Within PET-OMat-S (machine-learned potential), MgZnS2 [Pnma] is found to have a formation energy of -1.04 eV/atom.

LaYCu4Si4 [Cmmm] was studied in LAK (remark: doubtful: it includes the strain energy of another functional's geometry), where its formation energy equals -0.54 eV/atom.

Within RPA@r2SCAN, LaRh3In4 [Im-3m] is found to have a formation energy of 0.02 eV/atom.

Within DFT (LDA), an ultrathin sheet of Sb4S2SeTe3 [Cm] (1 monolayer) (remark: doubtful: it includes the strain energy of another functional's geometry) is found to have a formation energy of -0.13 eV/atom.